DFT results

## AlIn2NAs2 (No. 44)
PBE results
formation energy: -0.13 eV/atom

## AlGaO3 (No. 8)
rSCAN results
remark: doubtful: it includes the strain energy of another functional's geometry
formation energy: -2.73 eV/atom

## HfVO4 (P21)
vdW-DF-cx results
remark: doubtful: it includes the strain energy of another functional's geometry
formation energy: -3.07 eV/atom

## SnGeSi4O12 (No. 5)
rSCAN results
remark: doubtful: it includes the strain energy of another functional's geometry
formation energy: -2.58 eV/atom

## BiSb3SeTe5 (Cm), sheet, 1 layer
PBE+D3(BJ) results
formation energy: -0.08 eV/atom

## MoNbTi2Si8 (No. 21)
r2SCAN results
remark: doubtful: it includes the strain energy of another functional's geometry
formation energy: -0.49 eV/atom

## rhombohedral Sn2K2O3
PBEsol results
formation energy: -1.50 eV/atom

## InGaScAlO6 (Cm)
PBEsol results
formation energy: -2.48 eV/atom

## TiZrAs2Br2 (No. 10), two-dimensional structure, thickness 1 layer
PBE+D3(BJ) results
formation energy: -0.74 eV/atom

## Co3Al8 (C2/m)
LDA results
formation energy: -0.30 eV/atom

## MoReSe3S, sheet
PBE results
formation energy: -0.43 eV/atom

## TiCs2F6 (No. 164)
SevenNet-0 (machine-learned potential) results
formation energy: -3.27 eV/atom